DFT results

[r²SCAN on r²SCAN+rVV10 geometries] α-cristobalite SiO2(101) slab terminated by 2.4 Me3SiO and 2.4 OH groups per nm² of surface, surface Si atom (bonded to O and 2 C, and to C of the adsorbate; 1.3 Å below the adsorbate-free surface's top heavy atom) beside reacted C2H2 (turned into C3H5 (with CH3 from the slab, on Si)), surface coverage 0.61 nm⁻² (remark: one of several forms of this termination; other products may be lower): Bader charge of Si (ground state) = 2.90 e, Bader charge of Si (with the core hole, counting its charge) = 2.20 e
[DFT (r2SCAN)] Ru_Al substitutional defect at the coincidence-site interface of Al3Sc(111) and N-terminated WC-structured TaN(0001), substituting at the most open Al lattice site, areal density one solute per 0.87 nm², 1:4 cell matching, rotation angle 0°, TaN in-plane strains of -1.6% and -1.6% (remark: not checked against measurements; an idealized interface, with no sites tried inside the TaN): segregation energy from a substitutional site in bulk Al3Sc (negative if bound) = -0.22 eV
[LAK on r²SCAN geometries] amorphous Ga-Zn-O with Ga:Zn = 1:1, O atom (bonded to 1 Ga and 2 Zn; 2.73 Å from the defect) at an O vacancy (charge 0; the missing O was bonded to 2 Ga and 1 Zn; nearest metals Ga at 1.4 Å, Zn at 1.8 Å, Ga at 2.0 Å, Zn at 3.1 Å and Zn at 3.2 Å) (remark: such values missed their lab check; a learned potential made the glass): quadrupole coupling C_Q of ¹⁷O = 4.89 MHz
[HSE06 on r²SCAN geometries] amorphous InGaZnO4 (cooled at 3 K/ps), Zn atom (bonded to 4 O; 3.35 Å from the defect) at an O vacancy holding one H (charge -1; as H on metal; the missing O was bonded to 1 In, 1 Ga and 2 Zn; nearest metals Zn at 1.3 Å, Ga at 1.9 Å, Zn at 1.9 Å, In at 2.6 Å and Ga at 3.2 Å) (remark: such values missed their lab check; a learned potential made the glass; it may ionize in a larger cell; metals trap two of the electrons, and in HSE06 such forms are almost never as stable as charge +1): quadrupole coupling C_Q of ⁶⁷Zn = 25.4 MHz
[DFT (r2SCAN)] ordered In0.125Al0.875N in Cm, P-on-Al substitution, ordered compound, not a random alloy, Wyckoff site 2a, 4 × N at d_avg = 1.91 Å: Bader charge of the P atom (defect charge -2) = 0.36 e
[RPBE] TiB2 in P6/mmm, AlB2-type phase, stretched in the [10-10] direction under uniaxial stress conditions (remark: the same calculation in r2SCAN missed its lab check): ideal tensile strength (first peak of the true stress) = 50.6 GPa
[r²SCAN+rVV10//rev-vdW-DF2] reaction Cu(hfac)(cod)* → Cu(CF3C(O)CC(CF3)O)(cod)* + H* on Al-terminated θ-CuAl2(001) precovered with 3.8 C2H5 per nm², 1.83 nm² cell, cod: 1,5-cyclooctadiene, hfac: hexafluoroacetylacetonate (remark: the same calculation in rev-vdW-DF2 missed its lab check on clean surfaces' barriers; the surface itself rearranges; the layer rearranges into a higher form than its reference, and a lower one may exist; it binds differently on the clean surface): energy of the transition state less that on the clean surface, both relative to the gas = 0.60 eV
[LDA + Kubo-Greenwood on PBEsol geometries] Ru in P63/mmc, randomly distributed substitutional Co on Ru sites, c = 12.0/100 per lattice site, FM starting guess, static ions, averaged over current directions (remark: functionals differ widely on it): residual resistivity of one spin channel alone (spin parallel to the starting moments) = 21 μΩ cm, residual resistivity of one spin channel alone (spin antiparallel to the starting moments) = 21 μΩ cm
[HSE06 on r²SCAN geometries] amorphous In-Ga oxide (In:Ga = 1:2), O atom (bonded to 2 In and 2 Ga; 3.46 Å from the defect) at interstitial H (charge +1; as a hydroxyl; nearest metals Ga at 2.3 Å, Ga at 2.4 Å, In at 2.5 Å, Ga at 3.0 Å and In at 3.0 Å) (remark: such values missed their lab check; a learned potential made the glass): quadrupole coupling C_Q of ¹⁷O = 1.63 MHz
[DFT (LDA)] a bilayer of α-In2Se3-type Al2Te3 (fourfold side down) in AbBcA CbBaC stacking, sites lettered from the bottom, anions in capitals (remark: not checked against measurements; rough, as the gap is nearly or fully closed; a negative gap means that bands overlap): theoretical band gap = -0.01 eV
[one-shot HSE06 on r²SCAN+rVV10 orbitals and geometries] vacuum-separated HfO2 (111) slab containing 6 cation layers and constructed from the monoclinic structure (space group P21/c), clean, 1 Al-for-Hf substitution and 1 H interstitial per surface cell of 49 Å², dopants in the second cation layer (remark: not checked against measurements; the k-mesh can miss a band edge): ionisation energy (face near the dopants) = 7.91 eV, ionisation energy (far face) = 7.93 eV, electron affinity (face near the dopants) = 2.09 eV, electron affinity (far face) = 2.10 eV, theoretical band gap (counting any surface states) = 5.83 eV
[transition-state theory on rev-vdW-DF2//r²SCAN+rVV10] H-terminated 4H-SiC(000-1) (one H per surface C atom), etch step (*Si)3CH + CH3(g) → (*Si)3C• + CH4(g) (CH3• taking H), 0.98 nm² surface cell (remark: r2SCAN+rVV10 missed its lab check on barriers; on the hexagonally stacked one of this polytype's two terraces; semilocal DFT tends to lower or remove radicals' barriers): log10 of the rate of crossing the barrier in s⁻¹ (from the gas at 1 Torr, per free site, 25 °C) = 3.6, log10 of the rate of crossing the barrier in s⁻¹ (from the gas at 1 Torr, per free site, 250 °C) = 3.7, log10 of the rate of crossing the barrier in s⁻¹ (from the gas at 1 Torr, per free site, 600 °C) = 4.0, log10 of the rate constant of crossing the barrier in s⁻¹ (from the adsorbed state, 25 °C) = 9.1
[DFT (r2SCAN)] P substituting for Al at the coincidence interface of Al3Sc(111) with Ti-terminated TiN(111), most stable site, one solute atom per 0.87 nm², matched at 1:4 surface cells, rotated by 0°, TiN strained by -3.4% and -3.4% (remark: an idealized interface, with no sites tried inside the TiN): shortest P-Ti distance from the solute = 2.57 Å, shortest P-Al distance from the solute = 2.77 Å, shortest P-Sc distance from the solute = 2.79 Å, Voronoi volume of the P solute = 16.7 Å³
[DD-r²SCAN + one-dimensional multiphonon theory with HSE06 coupling] alpha-Ge, complex formed by P on a lattice site and P on a lattice site, spin magnetic moments of 0 and 1 μB in charge states +2 and +1, respectively (remark: the pair isn't bound at some charges; from an extrapolated curve; such values missed their lab check badly, and real capture can be far faster): direct multiphonon capture cross-section at 300 K (electron capture at charge +2) = 1.9e-14 cm²
[DD-PBE0 on HSE06 geometries] C in Fd-3m, Na on C's site, charge -2, spin 1/2, about C3v symmetry, nucleus: C with 4 C at 1.54 to 1.56 Å, 3.83 Å from the atom with the most spin, mean of 3 alike: isotropic ¹³C hyperfine coupling a = 7.11 MHz, axial ¹³C hyperfine coupling b (A∥ = a + 2b) = 0.56 MHz, net spin on the atom (in its Voronoi cell) = 0.003 electrons
[ωB97M-V/SMD//B3LYP-D4] acidic Si-O hydrolysis of SiF3-OZr(OH)3 (Zr silicate cluster) with H3O⁺(aq), microsolvated by 3 extra waters, 1 mol/L etchant, associative route (remark: this method missed its lab check; includes the metal's uptake of water; the metal may hold too few waters; forms with a further bridge, which can be much lower, were left out): Gibbs energy of the product complex relative to the separated reactants (25 °C) = -38.4 kJ/mol